Simulation summary

Task: estimate the RPBE result for P at the Σ11 (113)[1-10] symmetric tilt grain boundary of fcc Rh (0.84 nm² per solute atom) (remark: the same calculation in r2SCAN missed its lab check).
Answer: segregation energy at the preferred site with respect to the substitutional position in bulk Rh (negative = exothermic) -0.85 eV